Computed values

1. Cu$_3$Ni (space group Pm-3m): BLYP (remark: doubtful) average Fermi velocity 5.131 10⁵ m/s
2. ZrTe (space group P-6m2): revPBE average Fermi velocity 2.737 10⁵ m/s
3. BaSi (space group Cmcm): PBE (remark: doubtful) average Fermi velocity 2.599 10⁵ m/s
4. CdI2-type cobalt dioxide: optB88-vdW average Fermi velocity 1.556 10⁵ m/s
5. TiSe (titanium monoselenide) (space group P6$_3$/mmc): LDA (remark: doubtful) average Fermi velocity 2.513 10⁵ m/s
6. GeSiTi$_2$ (space group P-6m2): PBE average Fermi velocity 3.109 10⁵ m/s
7. D022 vanadium trialuminide: PBEsol average Fermi velocity 2.137 10⁵ m/s
8. AuPt$_3$ (space group Pm-3m): PBEsol (remark: doubtful) average Fermi velocity 3.527 10⁵ m/s
9. L12 FePd$_3$ (space group Pm-3m): PBEsol average Fermi velocity 2.936 10⁵ m/s, spin polarization near E$_F$ -47.71 %, maximum atom-resolved spin moment 3.248 μB; vs experimental value: ordered moment = 2.7 μB (Cu3Au type, for Fe)
10. hcp Tc (space group P63/mmc): revPBE (remark: doubtful) average Fermi velocity 5.068 10⁵ m/s
11. YPb3 (space group Pm-3m): r2SCAN average Fermi velocity 6.386 10⁵ m/s
12. STeTi (space group P3m1): rVV10 average Fermi velocity 2.523 10⁵ m/s